We ran r2SCAN on Ba2Pt3RuO12 (R-3m) (remark: has imaginary modes; may be too low, without LO-TO splitting) and found that its highest phonon frequency is 832 cm-1.
We ran r2SCAN on Y2Ti2O5Se2 (I4/mmm) (at 600 K) and found that its median free path (heat carriers) is 5.2 nm, its median speed (heat carriers) is 2.9 km/s and its median lifetime (heat carriers) is 2.0 ps.